Within DFT-PBEsol, the (010) surface of HgZnSe2 in Cm (8.3 Å film) is found to have an electron affinity of 4.45 eV.
The (001) surface of tetragonal SrH$_4$N$_2$ in I4$_1$/amd, no. 141 (slab thickness = 10.9 Å) was studied in optPBE-vdW, where its ionization energy equals 4.04 eV.
Within DFT-PBEsol, hexagonal MnCuGa in P$\bar{6}$m2, no. 187 (remark: without LO-TO splitting) is found to have a top zone-centre optical mode of 273 1/cm.
Within MACE-MPA-0 (machine-learned potential), orthorhombic Sc$_6$HfZr in Pmm2, no. 25 is found to have an aggregate shear-wave velocity V$_S$ of 2.975 km/s and a Debye temperature derived from elastic moduli of 342.3 K.